Q: What does r²SCAN+D3(BJ)-ATM give for the (11-20) rhombohedral YAlCO surface (R-3m) (6.9 Å film)?
A: The E_surf is 1.98 J m⁻².

Q: What does r²SCAN+rVV10 give for the (100) tetragonal Hf2Co2In surface (P4/mbm) (3.5 Å film)?
A: The E_surf is 2.15 J m⁻².